When Na3O4P (space group Pmn2_1) is calculated with r2SCAN, the hydrostatic piezoelectric strain constant is 0.4 pC/N, the lowest principal piezoelectric d coefficient (E ∥ polar axis) is -8.01 pC/N, the max. piezoelectric shear coefficient d_shear is 18.3 pC/N and the maximum thickness-shear mode (TSM) coupling k² is 16.7 %.
When chalcopyrite CuGaS2 (space group I-42d) is calculated with r2SCAN, the hydrostatic piezoelectric strain constant is 0.0 pC/N, the max. piezoelectric shear coefficient d_shear is 1.6 pC/N, the maximum thickness-shear mode (TSM) coupling k² is 0.1 % and the clamped piezoelectric film sensing FoM is 1.0 GV/m.